Q: What does r²SCAN+rVV10 give for Pt3PbSnSe2 in R-3m (no spin)?
A: The formation energy is -0.33 eV atom⁻¹.

Q: What does r²SCAN give for NaBaAs in P-62m?
A: The formation energy is -1.07 eV atom⁻¹.